Calculated properties

Formula, Symmetry, Functional, Opposite-spin valence band edge below the VBM [eV], Opposite-spin conduction band edge above the CBM [eV]
Sn3MoF9, "Cc, monoclinic", r2SCAN+U, 0.62, 0.00
AmB2O4Cl, "P-1, triclinic", r²SCAN, 1.11, 2.52
Na2Fe(PO4)F, Pbcn, r2SCAN+U, 1.25, 0.15
EuAsO2Br, "P21/m, monoclinic", r²SCAN, 3.14, 0.05